Simulation summary

At the ωB97M-V//r2SCAN+rVV10 level, the reaction Zr* + 4 F* + 4 CH3OH(g) → Zr vacancy + Zr(OCH3)4(g) + 4 HF(g) at a top Zr atom (originally bonded to 6 F; already out on the surface, 6.4 Å from its lattice site) on fluorinated monoclinic ZrO2(-111), with 18.0 F per nm² (in a rebuilt form of the surface, 1.33 nm² cell) (remark: r2SCAN+rVV10 missed its lab check on which materials etch; the surface has many rebuilt forms, and lower ones may exist; the surface is metastable, as it has a lower form) shows a net reaction energy per atom removed of 4.38 eV.
According to RPBE//r2SCAN+rVV10, the etch reaction GaF3(s) + 2 iPrOH(g) → GaF(OiPr)2(g) + 2 HF(g) of GaF<sub>3</sub> (bulk) (R-3c) (remark: only r2SCAN+rVV10 has a lab check's verdict) has a net reaction energy per atom removed of 1.73 eV.